rev-vdW-DF2//r2SCAN+rVV10 run on Si(100)-(2×1), with one OH and one H on each dimer, and every OH on the same side of the row, after replacing 1.7 OH per nm² by F, removal of one surface atom as SiF2(g), 1.18 nm² cell (remark: not checked against measurements; an upper bound) finished: minimum removal energy over the sites sampled, any ligands coming from the surface = 4.48 eV